Simulation summary

When orthorhombic Ta₂V₃B₆ (tantalum vanadium boride) (space group Cmmm, orthorhombic) is calculated with r²SCAN, the net spin moment is 0.0 μB per atom.
When orthorhombic BiSbSe₃ (space group Pnma, orthorhombic) is calculated with r2SCAN+rVV10, the shear modulus μ is 15 GPa and the E is 39 GPa.